DFT results

Within r²SCAN on HSE06 geometries, a lanthanum dopant on a hafnium site in m-hafnium dioxide (q = 0, S = 1/2, approximately C1 symmetry) is found to have a combined contribution of all hafnium atoms to the net spin magnetisation of -0.03 electrons, a combined contribution of all lanthanum atoms to the net spin magnetisation of 0.03 electrons and a combined contribution of all oxygen atoms to the net spin magnetisation of 1.00 electrons.